LDA run on In2Ga2AlSb5 (space group #160) finished: formation energy = -0.12 eV/atom
PBEsol+DMFT run on CaNi2Ga (space group #194) finished: calculated band gap = 0.00 eV
HSE06 run on Li2In2TeSe3 (space group #5) finished: formation energy = -0.94 eV/atom
PBEsol run on Zr3NbGa2N2 (space group #156) finished: bulk modulus = 164 GPa